r2SCAN+SOC gives a (10-10) slab of Ir1 Pd2 Te6 [No. 162] (thickness t = 6.2 Å) a work function of 4.97 eV.
PBEsol predicts that a (101) slab of ordered Ba2.5Ca0.5Mg2 [No. 123] (thickness t = 4.2 Å) has a work function of 2.67 eV.